With HISS, we obtain for Ag2CuAu9 [Cmmm, No. 65] a volume per atom of 17.1 A^3/atom. Calculations on W2TaZrC4 [P-1, No. 2] with PBEsol yield a volume per atom of 11.0 A^3/atom.